| Compound | System | Functional | Shortest Cl_ads–Ga_surf bond distance [Å] | Shortest donor-H-to-acceptor distance in O-H···Cl hydrogen bonds from the surface [Å] |
|---|---|---|---|---|
| atomic Cl adsorbed on hydroxylated β-Ga2O3(010), with 5.8 terminal OH and 5.8 bridging OH per nm² | coverage 0.73 per nm² | r2SCAN+rVV10 | 2.43 | 2.22 |